## Ba3CaAm2O9 (P-3m1)
HSE06 results
theoretical least direct gap: 3.06 eV

## CsPb2MnCl8 (P-1)
r2SCAN+U+rVV10 results
field gradient Vzz (Cs): -2.24 ×10²¹ V/m²
field gradient's asymmetry (Cs): 0.96
quadrupole coupling size (Cs): 0.185 MHz
highest NQR line (Cs): 0.036 MHz
field gradient Vzz (Pb): -11.8 ×10²¹ V/m²
field gradient's asymmetry (Pb): 0.72

## Y2Ir4Ga3Al (P-4m2)
r²SCAN results
electrons per atom (filled shells, Ga 4p): 2.3
band centre from the Fermi level (filled shells, Ga 4p): -3.59 eV
electrons per atom (filled shells, Al 3p): 2.0
band centre from the Fermi level (filled shells, Al 3p): -3.95 eV

## Na3Ba2EuBiSb2 (Amm2)
r2SCAN+rVV10 results
band centre from the valence band top (filled shells, Bi 6s): -10.54 eV
electrons per atom (filled shells, Bi 6p): 4.6
band centre from the valence band top (filled shells, Bi 6p): -1.96 eV
electrons per atom (filled shells, Sb 5s): 1.7
band centre from the valence band top (filled shells, Sb 5s): -8.75 eV
electrons per atom (filled shells, Sb 5p): 4.6

## CsH2Te (Cmcm)
r2SCAN+rVV10 results
interband ε2 (3 eV): 2.4
interband ε2 (5 eV): 4.9

## Na2MoO2F4·H2O (P2_12_12_1)
r2SCAN+rVV10 results
electron mass (along a): 48 m_e

## TlAg3S2 (Pbcn)
r²SCAN results
hole mass (along a): 0.55 m_e
hole mass (along c): 1.2 m_e
hole mass (along b): 1.4 m_e

## C8H6S2 (P2_1/c)
r2SCAN+rVV10 results
electron effective mass: 3.00 electron masses

## LiLaNp2O8 (Cmmm)
r2SCAN+U results
nearest neighbours (Np–O): 1.92 Å
nearest neighbours (Li–O): 2.24 Å
nearest neighbours (La–O): 2.39 Å

## Rb2MgH4 (Pnma)
r²SCAN results
volume: 20.4 Å³ per atom

## Zn7Ga3 (C2/m)
r²SCAN results
elastic constant (C44): 32.0 GPa
elastic constant (C55): 50.2 GPa
elastic constant (C66): 6.7 GPa
elastic constant (C15): -13.2 GPa
elastic constant (C25): 6.1 GPa
elastic constant (C35): -10.9 GPa

## Ce4Y2O11 (P-4m2)
r²SCAN results
electron mass (in the ab plane): 9.5 m_e

## CaNiRhO4 (C2/c)
r2SCAN+U results
elastic constant (C44): 67.7 GPa
elastic constant (C55): 61.6 GPa
elastic constant (C66): 54.7 GPa
elastic constant (C15): 11.4 GPa
elastic constant (C25): -2.5 GPa
elastic constant (C35): 15.8 GPa

## La3FeO6 (Cmc21)
HSE06 results
sizes of the largest moments within atomic spheres (Fe): 3.77 μB
sizes of the largest moments within atomic spheres (O): 0.20 μB

## EuAcS2 (P4/mmm)
r2SCAN+rVV10 results
reflectance (450 nm): 6 %
reflectance (550 nm): 14 %
reflectance (633 nm): 47 %
reflectance (650 nm): 52 %

## Sr2YCu2CrO8 (P4/mmm)
r2SCAN+U results
volume: 11.6 Å³ per atom

## Rb6AmO6 (R-3)
r²SCAN results
mean Bader basin volume (Rb): 26.6 Å³
mean Bader basin volume (Am): 14.2 Å³
mean Bader basin volume (O): 17.0 Å³

## Zr4AuC2S (P-6m2)
r²SCAN results
interband ε2 (0.5 eV): 52
interband ε2 (0.75 eV): 35
interband ε2 (1 eV): 38
interband ε2 (1.25 eV): 35
interband ε2 (1.5 eV): 20
interband ε2 (2 eV): 12

## YNi4P2 (P42/mnm)
r²SCAN results
remark: metallic, and in good metals electrons carry most of the heat
electronic thermal conductivity by Wiedemann Franz at 300 K: 15 W/(m K)
bulk over shear modulus: 2.15
longitudinal sound speed: 6.41 km/s
transverse sound speed: 3.44 km/s
mean sound speed: 3.84 km/s
Debye temperature: 489 K
minimum lattice thermal conductivity: 1.4 W/(m K)

## Tl2HfBr4F2 (C2/m)
r2SCAN+rVV10 results
formation energy: -1.96 eV per atom

## CePaSi2O8 (I-4m2)
r²SCAN results
theoretical least direct gap: 0.14 eV
theoretical band gap with spin-orbit coupling: 0.09 eV

## TaRuGe (P-6m2)
r²SCAN results
nearest neighbours (Ru–Ge): 2.46 Å
nearest neighbours (Ta–Ru): 2.86 Å

## YMgPdZn (F-43m)
r²SCAN results
wavelength (dip in reflectance): 470 nm
reflectance (dip in reflectance): 21 %

## Ca2IrH5 (I4mm)
r²SCAN results
energy above hull: 0.0 meV/atom
cohesive energy: 3.59 eV/atom
density: 4.90 g/cm³
formation energy with spin-orbit coupling: -0.720 eV/atom
observed: Ca2IrH5 (fluorite-type metal lattice, Fm-3m): density 4.8 g/cm³